DFT results

We ran RPBE-D3//r²SCAN+rVV10 on F2/a-SiO2 with 4.1 surface Si-CH3 groups per nm² (coverage 0.69 per nm², reacted: split into F (on Si) and CH3F (with CH3 from the surface, unbound), 1 F-F bond opened) (remark: not checked against measurements; one small patch, and a learned potential made the glass; other products may be lower) and found that its E_ads for reactive adsorption from the gas phase (negative if exothermic) is -6.00 eV.